{"compound": "tetragonal CaHfNi2", "space_group": "P4/mmm, no. 123", "method": "DFT-HSE06", "mean density of states in a window of roughly ±0.2 eV centred on E_F [states/eV per atom]": 0.434, "average Fermi velocity [10⁵ m/s]": 5.930}
{"compound": "marcasite-type ruthenium dinitride", "system": "(001) surface plane, thickness t = 6.7 Å", "method": "DFT-PBEsol", "mean density of states in a window of roughly ±0.2 eV centred on E_F [states/eV per atom]": 0.418}
{"compound": "monoclinic Hf4NO", "space_group": "P21/c, no. 14", "system": "(110) surface plane, thickness t = 9.3 Å", "method": "DFT-HSE06", "mean density of states in a window of roughly ±0.2 eV centred on E_F [states/eV per atom]": 0.483}
{"compound": "tetragonal IrRh3", "space_group": "I4/mmm, no. 139", "system": "(100) surface plane, thickness t = 7.6 Å", "method": "rev-vdW-DF2", "mean density of states in a window of roughly ±0.2 eV centred on E_F [states/eV per atom]": 1.822}